According to r²SCAN, a defect pair of a Sn-for-Hf substitution and interstitial H in monoclinic HfO$_{2}$ (spin-polarized, total moment 0 μB at charge state -1 and 1 μB at charge state -2, not the lowest-energy structure but a metastable one at charge state -1) (remark: one charge is never the lowest (negative U); the pair isn't bound at some charges; the host also self-traps holes; such barriers missed their lab check, and real ones can be far lower) has a classical hole capture barrier at charge -2 from the configuration coordinate diagram of 2.00 eV.
According to harmonic transition-state theory on r2SCAN+rVV10//rev-vdW-DF2, the reaction hfac* + H2O* → Hhfac* + OH* on Ir(100) (Hhfac: hexafluoroacetylacetone (enol), hfac: hexafluoroacetylacetonate) (remark: the same calculation in rev-vdW-DF2 missed its lab check on barriers) has a log10 of the reverse rate constant in s⁻¹ at 300 °C, per site at unit coverages of 8.5.
According to optB88-vdW on rev-vdW-DF2 geometries, an ordered monolayer of the sulfonic acid C4H10O3S (R-SO3H → RSO3* + H*, R = butyl, H* on a surface anion) on pristine GaN(10$\bar{1}$0) (packing density 2.43 molecules/nm², 2 per supercell) (remark: this kind of calculation missed its lab check; such changes were mostly too negative) has a work function change upon coating (vacuum level shift, no band bending) of -0.26 eV.
According to HSE06 on r2SCAN geometries, interstitial carbon atom at a 30° Shockley partial dislocation in cubic Ge (space group No. 227) (Burgers vector 1/6⟨112⟩, line along ⟨110⟩, glide plane (111), core structure: glide set, with its core atoms paired along the line, one defect per 16.1 Å of line) (remark: the same calculation in r2SCAN missed its lab check in Si; an electronic state is unsure) has an E$_{b}$ to the dislocation (E$_{b}$ > 0 attractive), E$_{F}$ at midgap, q$_{core}$ = -1, q$_{bulk}$ = 0 of 1.69 eV and a defect–dislocation binding energy for q = 0, positive for attraction of 1.64 eV.
According to r2SCAN+rVV10, the band of the twist of CH2 bonded to C and N (mixed with the wag of CH2 bonded to C and N; the higher in wavenumber of 2 such; one mode per cell) at the reacting site before the step O-H* + (O)2Hf(NEtMe)2* → (O)3Hf(NEtMe)* + HNEtMe (earlier: Hf(NEtMe)4 binds at O-H and loses NEtMe as HNEtMe, then the grafted group loses NEtMe as HNEtMe to another O-H) on amorphous SiO$_{2}$ with a surface OH density of 4.1 nm⁻² (1.5 nm² surface cell) (remark: not checked against measurements; one small patch, and a learned potential made the glass) has an integrated IR absorption intensity per cell, polarised along the surface normal of 0.6 km/mol.
At the r2SCAN+rVV10 level, a single Ru adatom at an A step (with a square microfacet), with Mn in every third site of its edge, of Ru(0001) (remark: the added element's arrangement is assumed) shows a step-foot site energy referenced to the terrace of -1.121 eV.
At the r2SCAN+rVV10//rev-vdW-DF2 level, the reaction ZrF4* + AlI3* → AlFI3* + ZrF3* on Al-terminated D023-ZrAl3(110) (remark: this method puts whole depositions too far uphill) shows a reaction energy at infinite separation of the adsorbed species of 1.48 eV.
At the CCSD(T)//ωB97X-D3(BJ) level, the gas-phase dissociative electron attachment e⁻ + RhCp(OH2) → Rh(OH2) + Cp⁻ (remark: not checked against measurements; a ground state's spin is unsure) shows a thermochemical threshold at 0 K of 1.87 eV.